Crystal & Symmetry & System & Functional & Result \\
\hline
Sn$_3$SiCGe$_3$ & Amm2 & - & HSE06 & density of electronic states g(E) within roughly 0.4 eV on either side of the Fermi level 0.148 states/eV per atom \\
WTa$_2$N$_3$ & P-62c & - & HSE06 & density of electronic states g(E) within roughly 0.4 eV on either side of the Fermi level 0.290 states/eV per atom; arithmetic mean of the Voigt and Reuss shear moduli 153.7 GPa; polycrystalline Young's modulus (Hill) 401.0 GPa; elastic constant C$_{11}$ 508.7 GPa; elastic constant C$_{12}$ 279.4 GPa; elastic constant C$_{13}$ 211.8 GPa \\
PtPdSr$_2$As$_2$ & Pc & - & r²SCAN & density of electronic states g(E) within roughly 0.4 eV on either side of the Fermi level 0.399 states/eV per atom \\
AgSrF$_4$ & I4/mcm & - & vdW-DF-cx & density of electronic states g(E) within roughly 0.4 eV on either side of the Fermi level 0.451 states/eV per atom \\
Sc6Bi2SbS3 & C2/m & +1.6% uniaxial strain along [010] & optB88-vdW & density of electronic states g(E) within roughly 0.4 eV on either side of the Fermi level 0.524 states/eV per atom \\
Pd$_2$SrAs$_2$ & Fmmm & - & TM & density of electronic states g(E) within roughly 0.4 eV on either side of the Fermi level 0.419 states/eV per atom \\
Zn$_2$AuHf & Immm & - & LDA & density of electronic states g(E) within roughly 0.4 eV on either side of the Fermi level 0.480 states/eV per atom \\
Ti5HfN6 & P-3m1 & - & vdW-DF3-opt1 & density of electronic states g(E) within roughly 0.4 eV on either side of the Fermi level 0.391 states/eV per atom \\
La3In2 & Immm & - & r²SCAN & density of electronic states g(E) within roughly 0.4 eV on either side of the Fermi level 0.881 states/eV per atom \\
alpha-Zr & - & - & TM & density of electronic states g(E) within roughly 0.4 eV on either side of the Fermi level 1.131 states/eV per atom \\
cubic perovskite MoBaO$_3$ & - & - & GGA-PBEsol & density of electronic states g(E) within roughly 0.4 eV on either side of the Fermi level 0.383 states/eV per atom \\
Ga$_2$In$_2$Mg$_4$SrBa & Amm2 & - & GGA-PBEsol & density of electronic states g(E) within roughly 0.4 eV on either side of the Fermi level 0.518 states/eV per atom; arithmetic mean of the Voigt and Reuss shear moduli 26.18 GPa; polycrystalline Young's modulus (Hill) 64.51 GPa; ω$_{max}$(Γ) of the simulation cell 235.4 cm-1; mixing energy relative to BaMg$_2$InGa and SrMg$_2$InGa in the I4mm structure 2.265 meV per atom; VRH Poisson's ratio 0.232 \\
Bi$_2$EuNa$_3$S$_6$ & C2/m & - & r²SCAN & density of electronic states g(E) within roughly 0.4 eV on either side of the Fermi level 0.395 states/eV per atom; spin polarisation in the vicinity of the Fermi level 48.03 %; arithmetic mean of the Voigt and Reuss shear moduli 22.96 GPa; polycrystalline Young's modulus (Hill) 58.61 GPa; maximum local spin moment 6.388 μB; mixing energy relative to NaEuS$_2$ and NaBiS$_2$ in the R-3m structure -1.234 meV per atom \\
YMgPt2Sb2 & P-4m2 & - & HSE06 & density of electronic states g(E) within roughly 0.4 eV on either side of the Fermi level 0.293 states/eV per atom \\
PtCoMg$_2$Sb$_2$ & P-4m2 & - & HISS & density of electronic states g(E) within roughly 0.4 eV on either side of the Fermi level 0.408 states/eV per atom \\
PtPdSb$_2$ & P-3m1 & - & GGA-PBEsol & density of electronic states g(E) within roughly 0.4 eV on either side of the Fermi level 0.490 states/eV per atom; ω$_{max}$(Γ) of the simulation cell 199.1 cm-1 \\
Nb$_3$CON & Imm2 & - & GGA-PBEsol & density of electronic states g(E) within roughly 0.4 eV on either side of the Fermi level 0.192 states/eV per atom; arithmetic mean of the Voigt and Reuss shear moduli 155.3 GPa; polycrystalline Young's modulus (Hill) 393.6 GPa; ω$_{max}$(Γ) of the simulation cell 727.6 cm-1; mixing energy relative to Nb$_3$CN$_2$ and Nb$_3$CO$_2$ in the Amm2 structure -46.23 meV per atom; VRH Poisson's ratio 0.267 \\
NbTi$_2$Si$_2$ & P4/mbm & - & LDA & density of electronic states g(E) within roughly 0.4 eV on either side of the Fermi level 0.526 states/eV per atom \\
HfTi5Mo2Ga4 & C2/m & +0.8% biaxial strain in the (001) plane & HSE06 & density of electronic states g(E) within roughly 0.4 eV on either side of the Fermi level 0.347 states/eV per atom; energy difference ΔE with respect to the unstrained lattice 1.873 meV per atom; half-trace of the in-plane stress tensor (compression negative) 2.289 GPa \\
AlSc$_3$AsS$_3$ & Immm & - & GGA-PBEsol & density of electronic states g(E) within roughly 0.4 eV on either side of the Fermi level 0.427 states/eV per atom; arithmetic mean of the Voigt and Reuss shear moduli 50.75 GPa; polycrystalline Young's modulus (Hill) 128.7 GPa; ω$_{max}$(Γ) of the simulation cell 336.9 cm-1; mixing energy relative to Sc$_4$AsS$_3$ and Al$_4$AsS$_3$ in the I4/mmm structure 40.32 meV per atom; VRH Poisson's ratio 0.268 \\
Mo$_6$V$_4$TiZr & C2/m & - & GGA-PBEsol & density of electronic states g(E) within roughly 0.4 eV on either side of the Fermi level 1.052 states/eV per atom \\
TaNi6Si4 & P-6m2 & - & HSE06 & density of electronic states g(E) within roughly 0.4 eV on either side of the Fermi level 0.296 states/eV per atom \\
CuTa$_5$ & P2/m & - & GGA-PBEsol & density of electronic states g(E) within roughly 0.4 eV on either side of the Fermi level 0.767 states/eV per atom \\
MoCrSi$_4$C$_6$ & P3m1 & - & r²SCAN+SOC & density of electronic states g(E) within roughly 0.4 eV on either side of the Fermi level 0.199 states/eV per atom; maximum local spin moment 2.221 μB; largest magnitude of the atomic orbital moment μ$_L$ 0.018 μB \\
ZrHf$_4$S$_9$Te & P3m1 & +3% strain along the [11-20] axis, no transverse cell relaxation & HSE06+D3(BJ) & density of electronic states g(E) within roughly 0.4 eV on either side of the Fermi level 0.151 states/eV per atom; energy difference ΔE with respect to the unstrained lattice 8.492 meV per atom; uniaxial normal stress (compression negative) 4.059 GPa \\
Hf2Ti4CN3 & C2 & - & r²SCAN+SOC & density of electronic states g(E) within roughly 0.4 eV on either side of the Fermi level 0.360 states/eV per atom; mixing energy relative to HfTi$_2$N$_2$ and HfTi$_2$C$_2$ in the Immm structure -22.04 meV per atom \\
Ca$_6$La$_3$SrBa$_2$ & I4mm & - & GGA-PBEsol & density of electronic states g(E) within roughly 0.4 eV on either side of the Fermi level 1.501 states/eV per atom; arithmetic mean of the Voigt and Reuss shear moduli 9.95 GPa; polycrystalline Young's modulus (Hill) 25.06 GPa; ω$_{max}$(Γ) of the simulation cell 152.8 cm-1; mixing energy relative to BaSr$_2$Ca$_3$ and BaLa$_2$Ca$_3$ in the P4/mmm structure 14.36 meV per atom; VRH Poisson's ratio 0.259 \\
Mo$_3$Ta$_4$ & P6/mmm & - & AM05 & density of electronic states g(E) within roughly 0.4 eV on either side of the Fermi level 0.826 states/eV per atom \\
Hg$_4$SiGe$_3$Te$_4$ & P3m1 & - & rVV10 & density of electronic states g(E) within roughly 0.4 eV on either side of the Fermi level 0.169 states/eV per atom; arithmetic mean of the Voigt and Reuss shear moduli 10.25 GPa; polycrystalline Young's modulus (Hill) 26.68 GPa; elastic constant C$_{11}$ 45.14 GPa; elastic constant C$_{12}$ 9.91 GPa; elastic constant C$_{13}$ 18.10 GPa \\
SnIn$_2$Cu$_3$Au$_3$Pd$_3$ & P-1 & - & GGA-PBEsol & density of electronic states g(E) within roughly 0.4 eV on either side of the Fermi level 0.375 states/eV per atom; arithmetic mean of the Voigt and Reuss shear moduli 32.17 GPa; polycrystalline Young's modulus (Hill) 90.16 GPa; ω$_{max}$(Γ) of the simulation cell 198.3 cm-1; mixing energy relative to PdAuCuIn and PdAuCuSn in the Pmmm structure -0.400 meV per atom; VRH Poisson's ratio 0.402 \\
Gd2In & P63/mmc & - & LDA & density of electronic states g(E) within roughly 0.4 eV on either side of the Fermi level 2.800 states/eV per atom; spin polarisation in the vicinity of the Fermi level -53.62 %; maximum local spin moment 7.125 μB \\
SnV$_3$C$_2$ & P6$_3$/mmc & - & r²SCAN+rVV10 & density of electronic states g(E) within roughly 0.4 eV on either side of the Fermi level 0.795 states/eV per atom \\